Simulation summary

Formula; Space group; System; Theory; Remark; Result; expt.
monoclinic lithium hexafluorovanadate(III) (Li3VF6); #15; neutral vacancy on the F sublattice (v_F) (site 1 of 9), 60-atom supercell; r2SCAN+rVV10; -; "theoretical width of the largest electronic gap close to E_F 1.261 eV; theoretical HOMO-LUMO energy gap ΔE_HL 0.000 eV"; -
orthorhombic ordered Sr0.5Ca0.5Al2O4; #44; neutral native Al interstitial (Al_i), 42-atom supercell; HSE06; -; "theoretical width of the largest electronic gap close to E_F 2.734 eV; theoretical HOMO-LUMO energy gap ΔE_HL 1.603 eV; total spin moment per cell 1 Bohr magnetons; largest atomic spin magnetic moment 0.071 Bohr magnetons"; -
trigonal MnLiCs2H6; #147; neutral He interstitial (He_i), 30-atom supercell; r2SCANh; doubtful; theoretical width of the largest electronic gap close to E_F 2.092 eV; -
wurtz-stannite HgCu2SiSe4; -; -; HSEsol; -; "theoretical width of the largest electronic gap close to E_F 0.976 eV; theoretical HOMO-LUMO energy gap ΔE_HL 0.976 eV"; -
monoclinic ordered Cs1.5K0.5AuP; #6; -; HSE06; -; "theoretical width of the largest electronic gap close to E_F 1.363 eV; theoretical HOMO-LUMO energy gap ΔE_HL 1.363 eV"; -
orthorhombic AlMgNO; #29; -; vdW-DF-cx+U; -; "theoretical width of the largest electronic gap close to E_F 3.030 eV; theoretical HOMO-LUMO energy gap ΔE_HL 3.030 eV"; -
monoclinic ordered Mg0.5Zn0.5S0.875Se0.125; #6; neutral vacancy on the Zn sublattice (V_Zn) (site 3 of 4), 32-atom supercell; HSE06; -; "theoretical width of the largest electronic gap close to E_F 1.683 eV; theoretical HOMO-LUMO energy gap ΔE_HL 0.771 eV; total spin moment per cell 2 Bohr magnetons; largest atomic spin magnetic moment 0.404 Bohr magnetons"; -
tetragonal ordered Ba0.5Ca0.5Te2; #125; -; HSE06; -; "theoretical width of the largest electronic gap close to E_F 0.915 eV; theoretical HOMO-LUMO energy gap ΔE_HL 0.915 eV"; -
orthorhombic ZrCs2Se3; #63; neutral vacancy on the Se sublattice (V_Se) (6-fold site), 24-atom supercell; HSE06; -; "theoretical width of the largest electronic gap close to E_F 2.081 eV; theoretical HOMO-LUMO energy gap ΔE_HL 0.841 eV"; -
rock-salt GaN; Fm-3m; Be substituting for Ga, 1 in 27; HSE06; -; "theoretical width of the largest electronic gap close to E_F 2.040 eV; theoretical HOMO-LUMO energy gap ΔE_HL 0.000 eV"; undoped GaN (P63mc): band gap 3.44 eV (direct)
Ba2LaRuO6; R-3; V substituting for Ru, 1 in 4; TPSSh; not the ground state; "theoretical width of the largest electronic gap close to E_F 1.497 eV; theoretical HOMO-LUMO energy gap ΔE_HL 1.497 eV; total spin moment per cell 3 Bohr magnetons; largest atomic spin magnetic moment 0.683 Bohr magnetons"; -
tetragonal Cd4AsSe2I; #121; neutral vacancy on the I sublattice (V_I), 32-atom supercell; HSE06; -; "theoretical width of the largest electronic gap close to E_F 0.897 eV; theoretical HOMO-LUMO energy gap ΔE_HL 0.000 eV"; -
Pb2Sn8Se5Te5; P1; neutral Se-on-Te antisite (site 1 of 5), 40-atom cell; HSE06; doubtful: the k-points may have missed a band edge, or a crossing of bands; "theoretical width of the largest electronic gap close to E_F 0.364 eV; theoretical HOMO-LUMO energy gap ΔE_HL 0.364 eV"; -
stannite SnHgCu2Te4; -; -; HISS+SOC; -; "theoretical width of the largest electronic gap close to E_F 0.536 eV; theoretical HOMO-LUMO energy gap ΔE_HL 0.536 eV"; -
In4GaP5; I-4; neutral In vacancy, 30-atom cell; DD-r2SCANH; -; "theoretical width of the largest electronic gap close to E_F 0.711 eV; theoretical HOMO-LUMO energy gap ΔE_HL 0.545 eV; total spin moment per cell 3 Bohr magnetons; largest atomic spin magnetic moment 0.447 Bohr magnetons"; undoped Ga0.2In0.8P (alloy, F-43m): band gap 1.54 eV (single crystal, 300 K, direct, absorption)
tetragonal Ga3CuP2Se2; #115; substitutional Si impurity at the P site (Si_P), Si doping level: 12.5%; PBEsol; -; "theoretical width of the largest electronic gap close to E_F 0.517 eV; theoretical HOMO-LUMO energy gap ΔE_HL 0.000 eV"; -
double perovskite UMgBa2O6; -; substitutional K impurity at the Ba site (K_Ba), sublattice concentration 1/8; HSE06; -; "theoretical width of the largest electronic gap close to E_F 3.881 eV; theoretical HOMO-LUMO energy gap ΔE_HL 0.000 eV"; -
Al4N3P; Cmc21; O substituting for N (site 1 of 2), 1 in 18; DD-r2SCANH; -; "theoretical width of the largest electronic gap close to E_F 1.905 eV; theoretical HOMO-LUMO energy gap ΔE_HL 1.905 eV; total spin moment per cell 1 Bohr magnetons; largest atomic spin magnetic moment 0.092 Bohr magnetons"; -
Cs2Mn3Te4; Ibam; As substituting for Te, 1 in 16; r²SCAN; not the ground state; "theoretical width of the largest electronic gap close to E_F 0.716 eV; theoretical HOMO-LUMO energy gap ΔE_HL 0.185 eV"; -
rhombohedral BiZn2ScO6; #146; neutral vacancy on the O sublattice (V_O) (site 2 of 2), 40-atom supercell; vdW-DF-C09; doubtful; theoretical width of the largest electronic gap close to E_F 0.859 eV; -
orthorhombic Al5Ga2P7; #44; -; DD-r2SCANH; -; "theoretical width of the largest electronic gap close to E_F 2.453 eV; theoretical HOMO-LUMO energy gap ΔE_HL 2.453 eV"; -
Al3NP2; Imm2; Zn substituting for Al (next to 2 N), 1 in 27; r2SCAN+SOC; -; "theoretical width of the largest electronic gap close to E_F 0.690 eV; theoretical HOMO-LUMO energy gap ΔE_HL 0.000 eV"; -
AlRhCl6; -; two-dimensional crystal; HSEsol; -; "theoretical width of the largest electronic gap close to E_F 3.675 eV; theoretical HOMO-LUMO energy gap ΔE_HL 3.675 eV"; -
monoclinic AgRbCsSb; #11; neutral vacancy on the Rb sublattice (V_Rb), 32-atom supercell; DSH; doubtful: the k-mesh, or the interpolation on it, may be too coarse; theoretical width of the largest electronic gap close to E_F 1.534 eV; -